Computed values

[r2SCAN+rVV10] non-crystalline Si₃N₄ with 4.3 surface NH₂ and 4.3 surface NH per square nanometer, reaction N-H* + Ru(EtCp)2 → N-Ru(EtCp)* + EtCpH (Ru(EtCp)2 = bis(ethylcyclopentadienyl)ruthenium) at a full inhibitor layer of acetic acid (bound by AcOH + NH2* → C2H3O2* + NH3; 4.3 per nm²), simulation cell cross-section 1.16 nm² (remark: a spectator ligand has slipped on or left its metal; one patch of a glass that a learned potential made; the slab has a lower form): Bader net atomic charge of the reacting N at the saddle point = -1.96 e, Bader net atomic charge of the reacting H at the saddle point = 0.14 e, Bader net atomic charge of the reacting Ru at the saddle point = 0.79 e, Bader net atomic charge of the reacting C at the saddle point = -0.13 e